{"formula": "rock salt calcium selenide", "experiment": "zone-centre TO phonon 168 cm⁻¹", "xc": "vdW-DF-cx", "zone-center TO phonon frequency [cm^-1]": 184}
{"formula": "rock-salt BaS", "sg": "Fm-3m", "case": "on the r2SCAN+rVV10 structure", "experiment": "band gap 3.81 eV (NaCl type, single crystal, 2 K, indirect, X conduction band to Gamma valence band)", "xc": "r2SCANh", "calculated energy gap [eV]": 3.1}